clean rutile TiO2(110), ordered monolayer of the carboxylic acid C12H24O3 (R-COOH → RCOO* + H*, R = 11-hydroxyundecyl, H* on a surface anion), areal density 2.61 nm⁻², 1-molecule supercell | rev-vdW-DF2 (remark: this kind of calculation missed its lab check; sensitive to the slab's thickness) | film thickness from the topmost atom of the uncoated substrate to the topmost atom of the monolayer, ignoring hydrogen 8.7 Å
SiH3SiH2SiH2 adsorbed on Ru/Si-terminated CsCl-type RuSi(110) precovered with 2.1 tmm per nm², 0.97 nm² cell, tmm: trimethylenemethane | RPBE//rev-vdW-DF2 (remark: the same calculation in rev-vdW-DF2 missed its lab check on clean surfaces; the surface itself rearranges; an adsorbate has partly split) | E_form using SiH4 gas and H2 gas as references -1.46 eV | shift in adsorption energy vs. the clean surface (positive if weaker) 0.45 eV
aqueous ligand substitution [TaOF2(OH)2(H2O)]⁻ + HF → [TaOF3(OH)(H2O)]⁻ + H2O | PBE0-D3(BJ)/SMD//B3LYP-D4 with 12 explicit outer waters (remark: not checked against measurements, and ωB97M-V/SMD's mean absolute error on binding constants is 2.5 log units) | log_10 K (25 °C) 4.8
Si-Ge bond breaking by F⁻(aq) in SiGe modeled as a SiH2(GeH3)-GeH3 cluster, 6 extra explicit H2O, [etchant] = 1 M, associative pathway | LC-ωPBE-D3(BJ)/SMD//B3LYP-D4 (remark: this method missed its lab check) | ΔG_PC relative to isolated reactants (T = 25 °C) -14.8 kJ mol⁻¹
low-cristobalite SiO2(101) carrying 4.9 single (Q³) SiOH groups per 100 Å², reaction O-Zr(NMe2)3* + N2H4 → O-Zr(NMe2)2(NHNH2)* + HNMe2 (co-reactant's ligand exchange; following O-H* + Zr(NMe2)4 → O-Zr(NMe2)3* + HNMe2; the grafted Zr is bonded to one O and one OH of the surface), cell area 1.63 nm² | r²SCAN+rVV10 (remark: this method missed its lab check on barriers; a barrierless path may exist; other bonds change too; the starting surface has a lower form) | activation barrier for the reverse reaction, starting from the adsorbed products 0.72 eV
gaseous SiF3(dmae), name: (2-dimethylaminoethoxy)trifluorosilane | G0W0@ωB97X-D3(BJ)//ωB97X-D3(BJ) | vertical ionization energy from occupied level 13 (counted from the HOMO, degenerate levels as one) 15.9 eV | vertical ionization energy from occupied level 14 (counted from the HOMO, degenerate levels as one) 16.6 eV | vertical ionization energy from occupied level 15 (counted from the HOMO, degenerate levels as one) 17.1 eV | vertical ionization energy from occupied level 16 (counted from the HOMO, degenerate levels as one) 17.3 eV | vertical ionization energy from occupied level 17 (counted from the HOMO, degenerate levels as one) 17.7 eV | vertical ionization energy from occupied level 18 (counted from the HOMO, degenerate levels as one) 18.1 eV
hydroxylated alpha-Al2O3 (0001) carrying 15.3 × 10¹⁴ bridging OH/cm², band of the O-H stretch of OH bonded to two Al (the lower in wavenumber of 2 such; one mode per cell) at the reacting site before the step O-H* + Ru(EtCp)2 → O-Ru(EtCp)* + EtCpH, 1.4 nm² surface cell | DFT-PBEsol | average bond length for the stretching mode 0.973 Å
inward diffusion of O at the Ru(0001) surface, the most weakly bound atom of an adsorbed layer of 10.5 O atoms/nm² (6 per cell), with the others left on the surface, from its most stable site on the surface to that up to 2.15 Å deep | r²SCAN+rVV10 on rescaled rev-vdW-DF2 geometries (remark: not checked against measurements) | overall energy barrier without zero-point correction 3.89 eV
bixbyite In2O3, Mg-for-In substitution adjacent to a Ti-for-In substitution (Mg_In–Ti_In), charge +1, spin 1/2, on the In site with 6 O at a mean 2.18 Å and the In site with 6 O at a mean 2.19 Å, about C1 symmetry, nucleus: Ti with 6 O at 1.93 to 2.06 Å, part of the defect, 1.93 Å from the atom with the most spin | r²SCAN on HSE06 geometries (remark: a lower, rearranged state exists) | net spin within the atom's Voronoi cell -0.048 electrons
dissociation of adsorbed MoCl4 into adsorbed MoCl3 and Cl on Cl-precovered Mo(321) (7.2 Cl atoms per nm²), supercell area of 1.11 nm² | harmonic transition-state theory on RPBE//rev-vdW-DF2 (remark: the saddle has no imaginary mode on a rigid slab; the layer rearranges into a higher form than its reference, and a lower one may exist; the saddle is mainly another motion than the bond's breaking; may be too fast, as any rise to the separated fragments isn't counted) | log10(reaction probability per collision from the gas) at 300 °C, site blocking by the layer ignored -9.2
gas-phase dissociation Ti(OMe)4(OMe2)⁻ → Ti(OMe)3(OMe2)⁻ (as loosely held pieces) + OCH3 | ωB97M-V//ωB97X-D3(BJ) (remark: not checked against measurements) | dissociation energy at 0 K 4.36 eV
bare Pt(111), surface Pt atom (bonded to 9 Pt, and to Si of the adsorbate; 0.1 Å above the adsorbate-free surface's top heavy atom) beside reacted Si2H6 (split into 2 × SiH (on Pt) and 4 × H (on Pt)), coverage 0.94 per nm² | r²SCAN+rVV10 (remark: other products may be lower) | shortest Pt–Pt bond 2.65 Å | largest bonded Pt–Pt distance 2.97 Å | interatomic distance of the Pt-Si bond (substrate to adsorbate) 2.25 Å
Ta(NH3)I5* → TaI5* + NH3* on TaN(10-11) (ε phase, N-term.) | harmonic transition-state theory on rev-vdW-DF2 (remark: this method missed its lab check on barriers; the path may rise further; only an estimate, as no saddle converged; a reactant or product has no intact minimum; further bonds break past the saddle) | log10 k_fwd (s⁻¹) at 200 °C 12.2 | log10 k_fwd (s⁻¹) at 300 °C 12.4 | log10 k_fwd (s⁻¹) at 400 °C 12.5
O vacancy with added H and Cl near the interface of nitrided SiO2 on the polar faces of 4H-SiC, 0.9 Å deep in nitrided amorphous SiO2, counted from interface 1 (Si face (0001) of 4H-SiC) | DFT-r2SCAN (remark: one site in one model; not checked against measurements) | passivation reaction energy (negative if exothermic) exchanging atoms with H2 molecules and Cl2 molecules (Fermi level at mid-gap of 4H-SiC) -2.68 eV | passivation reaction energy (negative if exothermic) from HCl (Fermi level at mid-gap of 4H-SiC) -1.71 eV
surface site with coordination number 5 on α-AlF3(01-12), ligand transfer F* + SOCl2 → Cl* + SOFCl, which hands Cl to a top Al atom (originally bonded to 5 F), 1.92 nm² supercell | r²SCAN+rVV10 (remark: this method missed its lab check on barriers; a higher saddle may lie on the way; a lower path may exist; the barrier may be largely the molecule's release from another site) | ΔE‡ relative to the adsorbed state 1.58 eV | TS energy relative to separated reactants 0.07 eV | reverse activation barrier relative to the adsorbed products 0.15 eV
cubic MgO (space group Fm-3m, #225), (210) slab, slab: 15.9 Å, cut: stepped, 2D cell: 4.20 Å × 9.38 Å | DFT-r2SCAN (remark: may be a surface state) | ionization energy from the highest occupied level 5.53 eV